Calculated properties

When the transition state of the gas-phase ligand exchange Co(tmeda)Cl2 + SiH2I2 → Co(tmeda)ClI + SiH2ClI (quartet path; tmeda: tetramethylethylenediamine) is calculated with ωB97X-D3(BJ), the Co-Cl distance (breaking bond) is 2.48 angstrom, the Co–Cl Mayer BO (bond being broken) is 0.40, the Si-I distance (breaking bond) is 2.69 angstrom, the Si–I Mayer BO (bond being broken) is 0.69, the Co-I distance (forming bond) is 2.65 angstrom and the Co–I Mayer bond order (forming bond) is 0.60. When a P_Al center in aluminium nitride (spin state with total moment 1 μB for defect charge +1 and 0 μB for defect charge 0, metastable form of the defect at charge 0) is calculated with DFT-HSE06 (remark: one charge is never the lowest (negative U)), the mass-weighted displacement ΔQ between charge states +1 and 0 is 4.22 amu^½ Å and the peak atomic displacement for the +1/0 charge-state pair is 0.61 angstrom.